We ran evGW0@r²SCAN on SnCs₂Br₂Cl₄ (space group #139) and found that its theoretical HOMO-LUMO gap is 5.004 eV.
When AuZn₈P₁₅ (space group #1) is calculated with r²SCAN+SOC, the theoretical HOMO-LUMO gap is 0.146 eV.
We ran HSE on a neutral F vacancy in CdRhF6 (space group R-3) (32-atom cell) and found that its theoretical HOMO-LUMO gap is 0.610 eV, its net magnetic moment of the simulation cell (spin only) is 3 Bohr magnetons and its largest local spin magnetic moment μ_spin is 0.691 Bohr magnetons.
When a neutral missing O atom (VO) (next to 2 Mg and 2 Ni) in Ni₂MgO₅ (space group #20) (32-atom simulation cell) is calculated with r²SCAN+rVV10, the theoretical HOMO-LUMO gap is 0.045 eV.
We ran GGA-PBEsol on a neutral Be interstitial in BaBe2N2 (space group I4/mcm) (30-atom cell) and found that its theoretical HOMO-LUMO gap is 0.000 eV.
We ran DD-r²SCANH on a neutral Ge-on-Cl antisite (GeCl) (site 2 of 2) in PbLi₂GeCl₆ (space group #146) (40-atom simulation cell) and found that its theoretical HOMO-LUMO gap is 2.977 eV, its net magnetic moment of the simulation cell (spin only) is 1 Bohr magnetons and its largest local spin magnetic moment μ_spin is 0.321 Bohr magnetons.
We ran MS2 on substitutional Zn on the In site (ZnIn) in BiInO₄ (space group #13) (on 1 of 4 sublattice sites) (remark: doubtful: the run may have ended in a false, metastable or unconverged electronic or spin state) and found that its theoretical HOMO-LUMO gap is 0.000 eV.
When substitutional Ge on the Bi site (GeBi) in LaGaSbBi (space group #4) (on 1 of 8 sublattice sites) is calculated with HSE, the theoretical HOMO-LUMO gap is 0.000 eV.
When substitutional C on the O site (CO) in alpha-cristobalite SiO₂ (space group #92) (with 12.5% carbon) is calculated with PBEsol+D3, the theoretical HOMO-LUMO gap is 1.964 eV.
We ran GGA-PBEsol on substitutional Co on the Si site (CoSi) (site 4 of 7) in SnGe₂Si₇ (space group #44) (on 1 of 35 sublattice sites) and found that its theoretical HOMO-LUMO gap is 0.000 eV.
We ran rVV10 on a neutral Te-on-In antisite (TeIn) (site 3 of 3) in InTe (space group #12) (36-atom simulation cell) and found that its theoretical HOMO-LUMO gap is 0.000 eV.
We ran GGA-PBEsol on F substituting for O in Sr5Bi2O2 (space group P4/mmm) (1 in 8) and found that its theoretical HOMO-LUMO gap is 0.000 eV.
We ran N12 on a neutral missing C atom (VC) in TlRbC₂O₆ (space group #148) (30-atom simulation cell) and found that its theoretical HOMO-LUMO gap is 1.315 eV.
We ran r²SCAN on substitutional Y on the Zr site (YZr) in Pd₄TiZrHfAs₄ (space group #6) (on 1 of 4 sublattice sites) and found that its theoretical HOMO-LUMO gap is 0.000 eV.
We ran GGA-PBEsol on substitutional P on the As site (PAs) (5-fold site) in Ni₃PdTiZrHfAs₄ (space group #1) (on 1 of 12 sublattice sites) and found that its theoretical HOMO-LUMO gap is 0.000 eV.
We ran HSE on substitutional P on the O site (PO) (site 1 of 3) in a sheet of AsO₂ (on 1 of 16 sublattice sites) and found that its theoretical HOMO-LUMO gap is 2.314 eV, its net magnetic moment of the simulation cell (spin only) is 1 Bohr magnetons and its largest local spin magnetic moment μ_spin is 0.385 Bohr magnetons.